First-principles data

[r²SCAN+rVV10 shifted to the HSE06 gap] Tl2OsBr2Cl4 in C2/m: n(589 nm) at 19° from the a axis = 2.29, index of refraction at 589 nm for light polarized 29° from the c-axis = 2.41, b-axis refractive index at 589 nm = 2.44